compound & space group & system & functional & remark & result \\
\hline
In$_{2}$Al$_{2}$NAs$_{3}$ & No. 38 & shear strain of +6.75% between the [100] and [001] directions & r2SCAN meta-GGA & doubtful: the average over energy may be far from the value at the Fermi level itself, and can even change the other way & density of states within about 0.2 eV of the Fermi level 0.106 states/eV per atom \\
ordered Ag$_{4}$Al$_{1.5}$Ga$_{1.5}$ & No. 6 & ordered Pm structure with 29% unlike-atom pairs & HSE06 hybrid DFT & doubtful: it includes the strain energy of another functional's geometry & energy relative to the Pm order with 67% unlike pairs -4.106 meV/atom \\
BaAu$_{2}$Si & No. 194 & - & DFT-LDA & - & density of states within about 0.2 eV of the Fermi level 0.445 states/eV per atom \\
Zr$_{3}$Sb$_{4}$ & No. 139 & - & LAK & - & density of states within about 0.2 eV of the Fermi level 0.442 states/eV per atom \\
ScRhGeAl$_{4}$ & No. 123 & - & DFT (PBEsol) & - & volume 16.6 Å³/atom \\
Nb$_{2}$BiS$_{6}$ & No. 12 & - & r2SCAN meta-GGA & - & density of states within about 0.2 eV of the Fermi level 0.138 states/eV per atom \\
Mn$_{4}$Fe$_{2}$PtNi$_{3}$ & No. 99 & - & DFT (PBEsol) & - & density of states within about 0.2 eV of the Fermi level 1.116 states/eV per atom; spin polarisation near the Fermi level 46.75 %; largest spin moment on one atom 3.098 μB \\
PbAg$_{2}$C$_{2}$O$_{6}$ & No. 147 & - & DD-r2SCANH & - & calculated band gap 5.34 eV \\
ZrPdSi & Pnma & +1.5% biaxial strain in the (001) plane & HISS & - & volume 16.6 Å³/atom \\
monoclinic ReMo2S4Se2 & Cm & under 4 GPa & r2SCAN+D3(BJ) & - & volume 17.4 Å³/atom \\
CsVSe$_{2}$ & No. 15 & ferromagnetic & DFT (PBEsol) & - & magnetic moment 0.10 μB/atom \\
Mg$_{9}$Te$_{2}$SeC$_{9}$ & No. 189 & - & DFT (PBEsol) & - & formation energy 0.10 eV/atom \\